First-principles data

Compound  Symmetry  Case  Method  Remark  Sn 3d binding-energy shift from the defect-free crystal in the initial-state approximation (average of 2 atoms 3.2 Å from the defect center) [eV]  Sn 3d binding-energy shift from the defect-free crystal in the initial-state approximation (average of 3 atoms 3.7 Å from the defect center) [eV]
rutile stannic oxide  #136  Rh dopant on a Sn site (RhSn), charge -1  r²SCAN  such values missed their lab check, which had only other elements  -0.51  -0.36